Simulation summary

- a-Si3N4 with 4.3 NH2/nm² and 4.3 NH/nm², reaction N-H* + Hf(MeCp)2Me2 → N-Hf(MeCp)2Me* + CH4 (Hf(MeCp)2Me2 = dimethylbis(methylcyclopentadienyl)hafnium) at a full inhibitor layer of acetic acid (bound by AcOH + NH2* → C2H3O2* + NH3; 4.3 per nm²), less one molecule per cell,, 1.16 nm² supercell: r²SCAN+rVV10 (remark: one patch of a glass that a learned potential made; the slab has a lower form) transition-state Bader charge of the reacting N atom -2.21 e, transition-state Bader charge of the reacting H atom 0.28 e, transition-state Bader charge of the reacting Hf atom 2.17 e, transition-state Bader charge of the reacting C atom -0.37 e